Simulation summary

Task: estimate the PBEsol ΔSCF on r2SCAN+rVV10 geometries result for a surface O atom (bonded to Si, and to Al of the adsorbate; 0.3 Å below the adsorbate-free surface's top heavy atom) beside the adsorbed product of the step O-SiMe3* + Al2Me6 → O-Al2Me5* + SiMe4 (earlier: SiMe3(NMe2) binds at O-H and loses NMe2 as HNMe2) on α-cristobalite SiO2(101) surface with 4.9 single silanol groups per nm² (coverage = 0.61/nm2) (remark: its lab check passed, but had no case like this; the product may have lower forms).
Answer: binding energy Eb of the oxygen 1s level with respect to the vacuum level of the surface without adsorbates (calibrated to one measured line) 536.66 eV and O 1s BE shift from the substrate signal -1.28 eV